Calculations on the (Zr_Al + S_N) complex in wurtzite AlN (charge -1, spin 1/2, about C1 symmetry, nucleus: Al with 4 N at 1.86 to 1.96 Å, 2.68 Å from the atom with the most spin) with PBEsol on HSE06 geometries (remark: the ground state is unsure) yield a ²⁷Al quadrupolar coupling constant of -2.67 MHz and a Voronoi atomic spin population ρ of 0.041 electrons. Calculations on the point defect Mo_Al in corundum (Al2O3) (charge -1, spin 1, about C3 symmetry, nucleus: Al with 6 O at 1.80 to 1.99 Å, 3.49 Å from the atom with the most spin, mean of 3 alike) with DD-PBE0 on HSE06 geometries yield a ²⁷Al quadrupolar coupling constant of -4.68 MHz and a Voronoi atomic spin population ρ of 0.003 electrons.